Calculated properties

[rev-vdW-DF2 on r2SCAN+rVV10 geometries] amorphous SiO2, one Ne atom, at one cell's bottleneck, in a ring of 7 Si and 7 O atoms, centred 2.05 Å from the nearest atom of the undisturbed glass, closest contact Ne to O 2.49 Å (remark: not checked against measurements; a learned potential made the glass): percolation barrier for permeation through the glass, measured from the free gas = 0.40 eV, percolation barrier for diffusion through the glass, measured from the deepest site = 0.50 eV
[r2SCAN on r2SCAN+rVV10 geometries] Si27C18O45H54 model of organosilicate glass (SiCOH) with a methyl-to-silicon ratio of 2:3, one NO molecule, one amorphous cell, at the diffusion path's bottleneck, nearest atom 1.58 Å from its center in the gas-free matrix, minimum penetrant–matrix distance O–H 2.47 Å (remark: not checked against measurements; the glass is a bond-switching model; the search can miss sites where the gas takes an electron or reacts): percolation barrier for permeation through the glass, measured from the free gas = 0.27 eV, percolation barrier for diffusion through the glass, measured from the deepest site = 0.39 eV